Calculated properties

Formula & Space group & Case & Theory & Remark & Result & experiment \\
\hline
MgNZr2 & No. 166 & - & r2SCAN & - & ΔH_f -0.98 eV atom⁻¹ & - \\
beryllium monoxide & No. 176 & - & AK13 & - & computed direct band gap 9.441 eV & BeO (P63mc): band gap 10.6 eV \\
CaMoSe4 & No. 88 & same cell size and shape as SrMoSe4 & GW (G0W0@HSE06) & - & computed band gap 1.29 eV & - \\
HgP2 & No. 12 & - & PBEsol & doubtful & volume per atom 20.6 Å3/atom & - \\
Pd3PtSr2 & No. 166 & - & HSE06 & - & volume per atom 20.3 Å3/atom & - \\
CHf2N3Zr2 & No. 99 & - & vdW-DF3-opt2 & - & DOS near E_F (about ±0.2 eV) 0.297 states/eV per atom & - \\
Ag2Ba2F2SeTe & No. 99 & -1.5% equibiaxial strain in (100) & PET-MAD-S 1.6 (machine-learned potential) & - & E_strain 3.071 meV/atom; mean in-plane stress σ_∥ (positive = tensile) -1.394 GPa & - \\
CoMn3 & No. 221 & same cell size and shape as Mn3Ir & WC & - & DOS near E_F (about ±0.2 eV) 1.455 states/eV per atom; mean Fermi speed 2.202 10⁵ m/s; spin polarization ratio near the Fermi energy -73.77 %; maximum local spin moment 3.824 Bohr magnetons & - \\